With r2SCAN-L, we obtain for USi3 (space group Pm-3m) a site-resolved spin magnetic moment of U of 0.00 Bohr magnetons.